Calculations on ferroelectric orthorhombic (Pca2_1) HfO2(111) sandwiched between short-circuited Pd(111) electrodes (6 cation planes thick, fcc Pd strained to fit the film, abrupt single-domain model, polarization counted from cubic fluorite, at the interface that the polarization points away from) with r2SCAN+rVV10 (remark: not checked against measurements) yield an interlayer spacing between the last cation layer of the film and the first electrode layer of 2.97 angstrom, a corrugation of the electrode plane nearest the film of 0.16 angstrom, a net charge of the nearer electrode half by Bader partitioning, normalised to interface area of 0.65 e/nm², an average Bader charge per O atom in the film's outermost O layer of -1.23 e and a greatest out-of-plane protrusion of the film's O atoms past its interfacial cation layer of 1.08 angstrom.
With B2GP-PLYP-D3(BJ)//ωB97X-D3(BJ), we obtain for the gas-phase dissociation PH(NEtMe)2 → P(NEtMe)2 + H (remark: not checked against measurements) a 0 K bond dissociation energy of 3.15 eV.
Calculations on a Gd substitutional on Ge in α-quartz germanium oxide with r2SCAN with HSE06 band edges + a polaron self-interaction correction (remark: this method missed its lab check on levels) yield a zero-phonon line (ZPL) for electron capture at q = 0 of 3.06 eV, a relaxation energy for electron capture in charge state 0 of 1.21 eV, a mean energy of the phonons coupled to electron capture by a center of charge 0 of 55 meV, a lower limit of the Huang-Rhys parameter for electron capture at q = 0 of 21.7, a classical electron capture barrier for charge state 0 of 0.71 eV and a free-to-bound emission linewidth at 300 K (electron capture in charge state 0) of 0.68 eV.
With r2SCAN+rVV10//rev-vdW-DF2, we obtain for the reaction Ni(acac)2(g) + SiCl4(g) + 5 H2(g) → NiSi(s) + 2 CH2CHCHCCH2(g) + 4 HCl(g) + 4 H2O(g) (acac: acetylacetonate) (remark: this method missed its lab check, putting depositions too far uphill) a ΔE_elec of reaction of 5.78 eV, a reaction free energy ΔG(T = 200 °C, pi = 1 bar for each gas) of 3.04 eV, a reaction free energy ΔG(T = 300 °C, pi = 1 bar for each gas) of 2.43 eV and a reaction free energy ΔG(T = 400 °C, pi = 1 bar for each gas) of 1.83 eV.
Calculations on a Si dangling bond with three N back-bonds plus an added Br atom near the interface between SiO2 and Si3N4 (d_int = 6.8 Å (in a-Si3N4, from interface #1)) with hybrid DFT (HSE06) (remark: one site in one model; the glass itself may hold the carrier; a lower structure may be missing; the passivant doesn't stay bonded at the defect; the defect moves or rebonds away from this site; a nearby site is lower; a lower state of another sort isn't counted; its rebonding leaves an atom further out short of a bond; this method missed its lab check) yield a thermodynamic charge-state transition energy (+2/0) measured from the valence band top of amorphous Si3N4 of 0.83 eV.
Calculations on the reaction Al-O + NH3 → Al-NH2 + H-O of one molecule with one Al-O bond in LaAlO3 glass (one representative bond, r = 1.81 Å, attacked atom Al (neighbors O ×4), leaving atom O (neighbors Al ×2, La ×2, angles to the bond 94°/97°/158°)) with transition-state theory on r2SCAN+rVV10 (remark: not checked against measurements; a learned potential made the glass; other bonds change too; includes the molecule's move from another atom, where it may react more easily; rough, as the saddle's unstable mode wasn't resolved; the attacked bond doesn't fully break; no tunnelling or back reaction) yield a log10(A/s⁻¹) at 25 °C (ZPE term included in A) of 13.5, a log10(A/s⁻¹) at 400 °C (ZPE term included in A) of 13.3 and a log10(A/s⁻¹) at 900 °C (ZPE term included in A) of 13.2.
Calculations on gaseous GaMe2(GeH3) (name: (germyl)dimethylgallium) with binary-encounter-Bethe (BEB) theory on G0W0 levels//ωB97X-D3(BJ) (remark: not checked against measurements) yield an electron-impact ionisation rate coefficient for Maxwellian electrons at kT = 2 eV of 4.8e-16 m³/s, an electron-impact ionisation rate coefficient for Maxwellian electrons at kT = 3 eV of 3.7e-15 m³/s, an electron-impact ionisation rate coefficient for Maxwellian electrons at kT = 5 eV of 2.3e-14 m³/s and an electron-impact ionisation rate coefficient for Maxwellian electrons at kT = 10 eV of 1.1e-13 m³/s.
With HSE06 on r2SCAN geometries, we obtain for F_i at the 90° Si-core Shockley partial in the basal plane of SiC [P6_3mc] (4H polytype, Burgers vector 1/3⟨1-100⟩, line along ⟨11-20⟩, glide plane (0001), core structure: glide set, with the double-period reconstruction, one defect per 12.3 Å of line) (remark: the same calculation in r2SCAN missed its lab check in Si) a binding energy to the dislocation (positive = attractive) at a Fermi level 0.6 eV above the VBM of 4.04 eV and a binding energy to the dislocation (positive = attractive) at a Fermi level 2.91 eV above the VBM of 1.81 eV.
With r2SCAN+rVV10, we obtain for HBr on OH/H-terminated AlN(10-10), one OH per top Al and one H per top N (not dissociated, surface concentration 1.08E14 cm-2) (remark: not checked against measurements; the surface is metastable, as it has a lower form; at best metastable, as a reacted form is lower in r2SCAN+rVV10) an adsorption energy, defined as E(adsorbate/surface) − E(surface) − E(free adsorbate) of -0.27 eV.
Calculations on a loss peak (mostly the O-H stretch of OH bonded to Al) in the infrared difference spectrum (after less before, reacting groups only, field normal to the surface, 20 cm-1 line width) of the step O-H* + HfCl4 → O-HfCl3* + HCl on hydroxylated α-Al2O3(1-102) (4.1 terminal OH/nm², 4.1 bridging OH/nm²) (cell area 1.2 nm²) with r2SCAN+rVV10 (remark: not checked against measurements; the product may have lower forms) yield a decrease in IR intensity per cell (single-line equivalent, matched by peak height) of 59 km/mol.
With rev-vdW-DF2 on r2SCAN+rVV10 geometries, we obtain for the reaction Si-CH3 + CH3OH → Si-OCH3 + CH4 of one molecule with one Si-CH3 bond in porous OSG low-k dielectric (SiCOH) with Si:CH3 = 3:2 (represented by Si27C18O45H54) (attack on Si bonded to 3 O and 1 C, cleaving one typical 1.84 Å bond to C that carries 3 H and 1 Si, at 109°, 111° and 112° to that bond) (remark: the same calculation in r2SCAN+rVV10 missed its lab check on reaction energies; the glass is a bond-switching model) a final-state energy relative to the free reactant molecule and pristine glass (by-product in the gas phase, negative if exoergic) of -1.17 eV.
Calculations on an O atom (bonded to 3 Ta of the surface) of adsorbed atomic O on uncovered (110) face of tantalum (adsorbed at an areal density of 0.81/nm²) with PBEsol ΔSCF on r2SCAN+rVV10 geometries (remark: not checked against measurements) yield an O 1s BE shift from O with 2 bonded H neighbors in H2O vapor (WF of the adsorbate-free surface added) of -4.21 eV.